compound & space group & functional & surface energy per unit area [J/m^2] \\
\hline
(1 1 0) monoclinic In23EuAs8Se23Br surface & Cm & r²SCAN+rVV10 & 0.58 \\
(1 0 0) tetragonal GaRu2Sc surface & P4/mmm & r²SCAN & 2.12 \\